We ran RPBE on rescaled r²SCAN geometries on a freestanding 1.99-nm-thick (001)-oriented thin film of intermetallic Al3Hf (I4/mmm) (D022 structure, 9 atomic layers, both faces Al-terminated, 300 K, current along [110]) (remark: not checked against measurements) and found that its ballistic conductance per unit width at E − EF = -0.2 eV is 9.60 G₀/nm, its ballistic conductance per unit width at E − EF = -0.1 eV is 9.99 G₀/nm, its ballistic conductance per unit width at E − EF = +0.1 eV is 9.79 G₀/nm and its ballistic conductance per unit width at E − EF = +0.2 eV is 10.3 G₀/nm. When a freestanding 1.11-nm-thick (001)-oriented thin film of nickel silicide NiSi (Pnma) (16 atomic layers, both faces Si-terminated and cut 0.59 Å above the next Ni layer, with 5.9 O atoms/nm² adsorbed in an ordered layer on the top face, 300 K, current along [100]) is calculated with DFT (r2SCAN) (remark: not checked against measurements), the ballistic conductance per unit width at E − EF = -0.2 eV is 6.42 G₀/nm, the ballistic conductance per unit width at E − EF = -0.1 eV is 7.07 G₀/nm, the ballistic conductance per unit width at E − EF = +0.1 eV is 6.75 G₀/nm and the ballistic conductance per unit width at E − EF = +0.2 eV is 7.32 G₀/nm. We ran PBEsol on rescaled r²SCAN geometries on a freestanding 0.73-nm-thick (100)-oriented thin film of intermetallic PtAl (P213) (6 atomic layers, both faces Al/Pt-terminated and cut 0.92 Å above the next Al/Pt layer, with 4.2 O atoms/nm² adsorbed in an ordered layer on the top face, 300 K, current along the more conductive in-plane <100> axis) (remark: not checked against measurements) and found that its ballistic conductance per unit width at E − EF = -0.2 eV is 3.10 G₀/nm, its ballistic conductance per unit width at E − EF = -0.1 eV is 3.07 G₀/nm, its ballistic conductance per unit width at E − EF = +0.1 eV is 2.58 G₀/nm and its ballistic conductance per unit width at E − EF = +0.2 eV is 1.85 G₀/nm. When a freestanding 0.47-nm-thick (110)-oriented thin film of hafnium silicide HfSi2 (Cmcm) (8 atomic layers, both faces Si-terminated and cut 0.38 Å above the next Si layer, 300 K, current along [1-10]) is calculated with PBEsol + non-self-consistent spin-orbit coupling on rescaled r²SCAN geometries (remark: not checked against measurements), the ballistic conductance per unit width at E − EF = -0.2 eV is 2.13 G₀/nm, the ballistic conductance per unit width at E − EF = -0.1 eV is 2.12 G₀/nm, the ballistic conductance per unit width at E − EF = +0.1 eV is 2.45 G₀/nm and the ballistic conductance per unit width at E − EF = +0.2 eV is 2.64 G₀/nm. When a freestanding 0.4-nm-thick (11-20)-oriented thin film of intermetallic Ni2Al3 (P-3m1) (2 atomic layers, 300 K, current along [0001]) is calculated with DFT (r2SCAN) (remark: not checked against measurements), the ballistic conductance per unit width at E − EF = -0.2 eV is 6.27 G₀/nm, the ballistic conductance per unit width at E − EF = -0.1 eV is 6.18 G₀/nm, the ballistic conductance per unit width at E − EF = +0.1 eV is 4.98 G₀/nm and the ballistic conductance per unit width at E − EF = +0.2 eV is 4.77 G₀/nm. We ran DFT (PBEsol) on a free-standing 0.79 nm thick (0001) film of Co (P63/mmc) (4 atomic layers, with 9.6 O atoms/nm² adsorbed in an ordered layer on the top face, 300 K, current along [11-20]) (remark: not checked against measurements) and found that its ballistic electrical conductance per unit transverse length is 9.52 G₀/nm, its Sharvin conductance per unit cross section GSh/A is 0.931 ×10¹⁵ S/m², its Sharvin conductance per unit area relative to the bulk value is 0.834, its conductivity ratio σ/σ_bulk assuming equal, constant relaxation times is 0.548 and its majority-spin fraction of the ballistic conductance is 33 %. When a freestanding 3.02-nm-thick (111)-oriented thin film of intermetallic ScAl (Pm-3m) (31 atomic layers, both faces Al-terminated, 300 K, current along [1-21]) is calculated with PBEsol on rescaled r²SCAN geometries (remark: not checked against measurements), the ballistic conductance per unit width at E − EF = -0.2 eV is 10.5 G₀/nm, the ballistic conductance per unit width at E − EF = -0.1 eV is 9.76 G₀/nm, the ballistic conductance per unit width at E − EF = +0.1 eV is 10.7 G₀/nm and the ballistic conductance per unit width at E − EF = +0.2 eV is 11.1 G₀/nm. When a freestanding 1.16-nm-thick (111)-oriented thin film of intermetallic TiAl (P4/mmm) (indices of the four-atom cell, 5 atomic layers, 300 K, current along [1-10]) is calculated with DFT (r2SCAN) (remark: not checked against measurements; magnetic here, unlike the bulk, perhaps spuriously), the ballistic electrical conductance per unit transverse length is 6.27 G₀/nm, the Sharvin conductance per unit cross section GSh/A is 0.420 ×10¹⁵ S/m², the Sharvin conductance per unit area relative to the bulk value is 0.500, the conductivity ratio σ/σ_bulk assuming equal, constant relaxation times is 0.410 and the majority-spin fraction of the ballistic conductance is 40 %.